Formula; Symmetry; Method; net spin moment [μ_B/atom]
Zn2GaSbN4; Pmn21; r2SCAN+rVV10; 0.00
Co2SbO6; P-31m; r2SCAN meta-GGA; 0.11
Be13Si2P6; I-43m; r2SCAN meta-GGA; 0.00
MnF6; P-1; r2SCAN+U+rVV10; 0.14
Zr2IrSn; Amm2; r2SCAN meta-GGA; 0.00
Sr5O4; Cmcm; r2SCAN meta-GGA; 0.00
Ti3Mn2FeN; Fd-3m; DFT (PBEsol); 0.31
ZnBe4Te5; P2_1; r2SCAN+rVV10; 0.00
NiAlGe2; I4/mmm; r2SCAN meta-GGA; 0.00
ZnFeIn2Ga2O7N; Cm; r2SCAN+U; 0.00
KAsTeO6; P312; r2SCAN+rVV10; 0.00
AgCoF5; C2/c; r2SCAN+U; 0.00